1. Ba2AgF7 (C2/m): the Bethe-Salpeter equation (on r2SCAN's bands) Bethe-Salpeter binding energy E_b of the first singlet exciton 2.402 eV, energy offset ΔE of the lowest optically bright exciton from the lowest singlet state 1256 meV, splitting between the lowest singlet and the first non-dark singlet 1256 meV, first bright exciton's total oscillator strength 0.36 per nm³, lowest bright exciton oscillator strength for optimally polarised light 1.1 per nm³, singlet–triplet exchange splitting of the lowest exciton 433.1 meV
2. CuNbCl6 (R3): the Bethe-Salpeter equation (on r2SCAN's bands) Bethe-Salpeter binding energy E_b of the first singlet exciton 0.603 eV, first bright exciton's total oscillator strength 1.01 per nm³, lowest bright exciton oscillator strength for optimally polarised light 1.5 per nm³, singlet–triplet exchange splitting of the lowest exciton 43.3 meV
3. β-SeO2 (Pmc21): the Bethe-Salpeter equation (on r2SCAN's bands) Bethe-Salpeter binding energy E_b of the first singlet exciton 1.246 eV, energy offset ΔE of the lowest optically bright exciton from the lowest singlet state 0.000 meV, splitting between the lowest singlet and the first non-dark singlet 0.000 meV, first bright exciton's total oscillator strength 3.61 per nm³, lowest bright exciton oscillator strength for optimally polarised light 10.8 per nm³, singlet–triplet exchange splitting of the lowest exciton 481.7 meV
4. Tl2PoBr6 (Fm-3m, #225): the Bethe-Salpeter equation (on r2SCAN's bands) Bethe-Salpeter binding energy E_b of the first singlet exciton 0.303 eV, energy offset ΔE of the lowest optically bright exciton from the lowest singlet state 0.000 meV, first bright exciton's total oscillator strength 0.93 per nm³, singlet–triplet exchange splitting of the lowest exciton 523.6 meV